Calculated properties

Crystal & Space group & Case & Method & Remark & Formation enthalpy [eV] \\
\hline
Ti$_6$CN$_2$O$_3$ & P$\bar{1}$, triclinic & neutral vacancy on the Ti sublattice (next to 1 C, 2 N and 3 O), pure-element reservoirs, 36-atom supercell & r2SCAN+rVV10 & - & 1.79 \\
ZrSn4S2Se8 & P3m1 & neutral Se vacancy (site 5 of 8), 45-atom cell, from the pure elements & optB86b-vdW & doubtful: it includes the strain energy of another functional's geometry & 1.19 \\
Cr$_2$GaC & R$\bar{3}$m, rhombohedral & neutral vacancy on the Cr sublattice, pure-element reservoirs, 28-atom supercell & MACE-MPA-0 (machine-learned potential) & - & 2.16 \\
EuNiGe3 & I4mm & neutral Xe interstitial, 25-atom cell, from the pure elements & GGA-PBEsol & - & 8.70 \\